Computed values

## Rb5Mn6F17 in Cmmm
r²SCAN+U results
volume: 15.1 Å³/atom